Calculated properties

r²SCAN run on Al2SeO6 (Pnnm), at 600 K finished: intragranular κ_lat along the a axis (grain size 100 nm) = 6.1 W m⁻¹ K⁻¹, grain-interior phonon thermal conductivity parallel to b at 100 nm grain size = 9.9 W m⁻¹ K⁻¹, lattice contribution to the thermal conductivity along c within one grain of size 100 nm = 8.7 W m⁻¹ K⁻¹
r²SCAN run on NaYSiO₄ (sodium yttrium orthosilicate) (Pnma), evaluated at temperature T = 600 K finished: intragranular κ_lat along the a axis (grain size 100 nm) = 2.2 W m⁻¹ K⁻¹, grain-interior phonon thermal conductivity parallel to b at 100 nm grain size = 2.7 W m⁻¹ K⁻¹, lattice contribution to the thermal conductivity along c within one grain of size 100 nm = 2.4 W m⁻¹ K⁻¹
r2SCAN+U run on La₂CoCrO₆ (R3̄), evaluated at temperature T = 600 K finished: intragranular κ_lat along the a axis (grain size 100 nm) = 1.9 W m⁻¹ K⁻¹, grain-interior phonon thermal conductivity parallel to b at 100 nm grain size = 1.9 W m⁻¹ K⁻¹, lattice contribution to the thermal conductivity along c within one grain of size 100 nm = 2.2 W m⁻¹ K⁻¹
r2SCAN+rVV10 run on Ba₂Ca₂SbAsO (I4mm), evaluated at temperature T = 300 K finished: intragranular κ_lat along the a axis (grain size 100 nm) = 2.6 W m⁻¹ K⁻¹, grain-interior phonon thermal conductivity parallel to b at 100 nm grain size = 2.6 W m⁻¹ K⁻¹, lattice contribution to the thermal conductivity along c within one grain of size 100 nm = 0.79 W m⁻¹ K⁻¹
r2SCAN+rVV10 run on Ba₂BeP₂ (Ibam), evaluated at temperature T = 600 K finished: intragranular κ_lat along the a axis (grain size 100 nm) = 1.1 W m⁻¹ K⁻¹, grain-interior phonon thermal conductivity parallel to b at 100 nm grain size = 0.86 W m⁻¹ K⁻¹, lattice contribution to the thermal conductivity along c within one grain of size 100 nm = 1.7 W m⁻¹ K⁻¹
r²SCAN run on Ca₄PtO₆ (R3̄c), evaluated at temperature T = 300 K finished: intragranular κ_lat along the a axis (grain size 100 nm) = 2.7 W m⁻¹ K⁻¹, grain-interior phonon thermal conductivity parallel to b at 100 nm grain size = 2.7 W m⁻¹ K⁻¹, lattice contribution to the thermal conductivity along c within one grain of size 100 nm = 4.2 W m⁻¹ K⁻¹
r2SCAN+U run on BaCo2(PO4)2 (R-3), at 600 K finished: intragranular κ_lat along the a axis (grain size 100 nm) = 2.3 W m⁻¹ K⁻¹, grain-interior phonon thermal conductivity parallel to b at 100 nm grain size = 2.3 W m⁻¹ K⁻¹, lattice contribution to the thermal conductivity along c within one grain of size 100 nm = 1.1 W m⁻¹ K⁻¹
r²SCAN run on margarosanite (Ca₂PbSi₃O₉), evaluated at temperature T = 600 K finished: intragranular κ_lat along the a axis (grain size 100 nm) = 1.2 W m⁻¹ K⁻¹, grain-interior phonon thermal conductivity parallel to b at 100 nm grain size = 1.2 W m⁻¹ K⁻¹, lattice contribution to the thermal conductivity along c within one grain of size 100 nm = 1.0 W m⁻¹ K⁻¹
r2SCAN+rVV10 run on GaGeSe (R3̄m), evaluated at temperature T = 600 K finished: intragranular κ_lat along the a axis (grain size 100 nm) = 6.0 W m⁻¹ K⁻¹, grain-interior phonon thermal conductivity parallel to b at 100 nm grain size = 6.0 W m⁻¹ K⁻¹, lattice contribution to the thermal conductivity along c within one grain of size 100 nm = 0.51 W m⁻¹ K⁻¹
r²SCAN run on Ca₃Ta₂O₈ (Cmce), evaluated at temperature T = 300 K finished: intragranular κ_lat along the a axis (grain size 100 nm) = 3.4 W m⁻¹ K⁻¹, grain-interior phonon thermal conductivity parallel to b at 100 nm grain size = 2.4 W m⁻¹ K⁻¹, lattice contribution to the thermal conductivity along c within one grain of size 100 nm = 2.9 W m⁻¹ K⁻¹
r2SCAN+rVV10 run on Ba2TmInSe5 (Cmc21), at 600 K finished: intragranular κ_lat along the a axis (grain size 100 nm) = 1.3 W m⁻¹ K⁻¹, grain-interior phonon thermal conductivity parallel to b at 100 nm grain size = 0.46 W m⁻¹ K⁻¹, lattice contribution to the thermal conductivity along c within one grain of size 100 nm = 0.59 W m⁻¹ K⁻¹
r2SCAN+rVV10 run on BiScSe₃ (P2₁/m), evaluated at temperature T = 600 K finished: intragranular κ_lat along the a axis (grain size 100 nm) = 0.63 W m⁻¹ K⁻¹, grain-interior phonon thermal conductivity parallel to b at 100 nm grain size = 1.2 W m⁻¹ K⁻¹, lattice contribution to the thermal conductivity along c within one grain of size 100 nm = 0.52 W m⁻¹ K⁻¹